Calculated properties

* SrCaMnTe₃ (strontium calcium manganese telluride) in Cmcm, no. 63: r2SCAN+rVV10 electron effective mass 0.58 m_0
* B6O in Cmcm: r2SCAN elastic constant C44 204 GPa, elastic constant C55 221 GPa, elastic constant C66 208 GPa